DFT results

r2SCAN gives HfZr$_2$Co$_9$ [No. 166] (-1% biaxial strain in the (0001) plane) a unit-cell parameter a of 4.678 angstrom, a unit cell dimension c of 23.67 angstrom, a mass per unit volume of 9.899 g/cm3, an average nearest-neighbor distance of 2.436 angstrom, a shortest Hf–neighbor distance in the first coordination shell of 2.701 angstrom and a maximum distance from Hf to its first-shell neighbors of 3.257 angstrom. r2SCAN gives Sc$_2$HfNiCu$_2$Al$_3$ [No. 38] a unit-cell parameter a of 3.510 angstrom, a length of lattice vector b of 11.98 angstrom, a unit cell dimension c of 6.885 angstrom, a mass per unit volume of 6.139 g/cm3 and an average nearest-neighbor distance of 2.579 angstrom.